DFT results

| compound | symmetry | system | functional | one-dimensional root-mean-square displacement of zirconium at 298 K from r2SCAN [Å] |
|---|---|---|---|---|
| hexagonal MgZr3C2 | #194 | element: Zr | r2SCAN, harmonic | 0.059 |